Calculated properties

compound; symmetry; method; result
NaAg2LuF8; I422; r2SCAN meta-GGA; average on-site plus induced spin moment μs per Ag 1 Bohr magnetons
tetragonal AgCu2SbS4; I-42m, No. 121; r2SCAN meta-GGA; B0 69 GPa
CdZn2Se3; Cc; r2SCAN+rVV10; B0 63 GPa
rhombohedral LaMgPd4Zn2; R-3m, No. 166; r2SCAN meta-GGA; "La 5d orbital occupancy per atom 2.1; occupied La 5d band centre relative to EF -2.33 eV; La 4f orbital occupancy per atom 0.2; occupied La 4f band centre relative to EF -2.14 eV; Pd 4d orbital occupancy per atom 9.5; occupied Pd 4d band centre relative to EF -3.27 eV"